DFT results

YFe4Si2 (space group No. 136), (100) facet, 3.5 Å thick film | HISS | calculated E_gap: 0.00 eV
FePt2 (space group No. 139), (001) facet, 11.3 Å thick film | HSEsol | density of electronic states g(E) within roughly 0.2 eV on either side of the Fermi level: 0.428 states/eV per atom | spin polarization P close to the Fermi level: -32.70 % | largest atomic spin magnetic moment: 3.545 μ_B
InGa2AlO6 (space group C2/c) | vdW-DF2 (remark: doubtful: it includes the strain energy of another functional's geometry) | ΔEf: -2.21 eV/atom
In8P4As3Sb (space group No. 8), neutral indium vacancy (site 6 of 8), 32-atom cell, chemical potentials of the pure elements | r²SCAN (remark: doubtful) | formation enthalpy: 3.90 eV
In2AlF6 (space group C2/m), (010) surface, 3.6 Å film | SG4 | density of electronic states g(E) within roughly 0.2 eV on either side of the Fermi level: 0.068 states/eV per atom
Sr2Ag6Sn (space group No. 164), (11-20) facet, 11.9 Å thick film | PBEsol | WF: 3.78 eV
Ni2AgIn (space group No. 187), mercury-for-silver substitution (site 2 of 3), on 1 of 9 sublattice sites | r²SCAN | unit-cell edge length a: 5.081 Å | lattice constant c: 8.827 Å | doped-site bond distance d_avg, averaged over the 9 nearest neighbours: 2.779 Å | per-atom volume change ΔV/V0: 0.667 %
BaAgSeF (space group No. 129), (100) facet, 6.5 Å thick film | r²SCAN | CBM depth below vacuum: 2.18 eV
Ga7Al3 (space group P-1), neutral Ga vacancy (site 1 of 4), 30-atom cell, Ga-rich | PET-MAD-S 1.6 (machine-learned potential) | formation enthalpy: -0.16 eV
NaMg2AlS4 (space group No. 121), (100) facet, 9.0 Å thick film | BLYP | calculated E_gap: 2.04 eV
Sr5N2Se2 (space group No. 12) | LDA (remark: doubtful: it includes the strain energy of another functional's geometry) | ΔEf: -1.33 eV/atom
Mg3Ag2Ga9 (space group No. 12), (100) facet, 12.0 Å thick film | HSE06 | WF: 3.99 eV
CaWO4 (space group No. 13), (010) facet, 5.8 Å thick film | revTPSS | CBM depth below vacuum: 2.91 eV
Hf4GaAlN2 (space group No. 187), neutral aluminum vacancy, supercell size: 32 atoms | PBEsol | density of electronic states g(E) within roughly 0.4 eV on either side of the Fermi level: 0.404 states/eV per atom
ScIrGa2 (space group Cmcm) | r²SCAN | ΔEf: -0.80 eV/atom
Nb2AuC (space group No. 160), (11-20) facet, 6.2 Å thick film | HSE06 | density of electronic states g(E) within roughly 0.2 eV on either side of the Fermi level: 0.362 states/eV per atom
HfRuRhIn (space group No. 216), neutral rhodium-on-hafnium antisite, supercell size: 32 atoms | r²SCAN | average nearest-neighbor outward relaxation at the defect site: -0.025 Å | maximum atomic displacement in the host lattice: 0.059 Å
YIr2B2 (space group Fddd), (010) surface, 4.6 Å film | r²SCAN | average nearest-neighbor distance ⟨dNN⟩: 2.136 Å | film thickness (nucleus to nucleus): 3.357 Å | minimum nearest-neighbour distance: 1.953 Å
In6AlSb7 (space group No. 8), germanium-for-indium substitution (site 4 of 6), on 1 of 18 sublattice sites | BEEF-vdW (remark: doubtful: it includes the strain energy of another functional's geometry) | energy of substitution: 0.77 eV
Na2UO4 (space group No. 55), (100) facet, 5.7 Å thick film | r²SCAN | VBM depth below vacuum: 5.73 eV
CuBSSe (space group No. 9), bromine-for-sulfur substitution, on 1 of 10 sublattice sites | r²SCAN | M_tot per cell: 1 μ_B | largest atomic spin magnetic moment: 0.229 μ_B
Ti4SnPN2 (space group No. 187), zirconium-for-titanium substitution (site 2 of 2), on 1 of 16 sublattice sites | PBEsol | energy of substitution: 0.16 eV
TaNbMoP3 (space group No. 156), hafnium-for-tantalum substitution, on 1 of 4 sublattice sites | LDA | density of electronic states g(E) within roughly 0.4 eV on either side of the Fermi level: 0.359 states/eV per atom
Mg4LaCu (space group No. 189), calcium-for-magnesium substitution (next to 2 Cu, 2 La and 8 Mg), on 1 of 24 sublattice sites | r²SCAN | density of electronic states g(E) within roughly 0.4 eV on either side of the Fermi level: 0.602 states/eV per atom
ScSbO4 (space group No. 109), tin-for-antimony substitution, on 1 of 4 sublattice sites | mBEEF (remark: doubtful: it includes the strain energy of another functional's geometry) | energy of substitution: 1.32 eV
NaCeSe2 (space group No. 166), neutral sodium vacancy, 28-atom cell, chemical potentials of the pure elements | PET-OMat-S+D3(BJ) (machine-learned potential) | formation enthalpy: 1.69 eV
Li5NbO5 (space group No. 15) | HSE06 | unit-cell edge length a: 5.645 Å | b lattice parameter: 9.220 Å | lattice constant c: 8.944 Å
Bi2Te3-type In2Te3, yttrium-for-indium substitution, on 1 of 14 sublattice sites | r²SCAN+rVV10 (remark: doubtful: the cells may differ in a second way, such as a distortion that only some of them made, so their differences needn't come from the stated change) | density of electronic states g(E) within roughly 0.4 eV on either side of the Fermi level: 0.161 states/eV per atom
BeCdSnSiP4 (space group No. 82) | PET-OMat-S+D3(BJ) (machine-learned potential) | bulk modulus B0: 78 GPa
Ga2BN3 (space group No. 44), (100) facet, 4.4 Å thick film | vdW-DF2 (remark: doubtful: it includes the strain energy of another functional's geometry) | surface formation energy: 1.53 J m⁻²
Cd6SSe4Te (space group No. 5), (100) facet, 6.5 Å thick film | HSE06 | CBM depth below vacuum: 3.78 eV
In2GaN3 (space group P-3m1), (10-10) surface, 5.5 Å film | optB86b-vdW | WF: 5.26 eV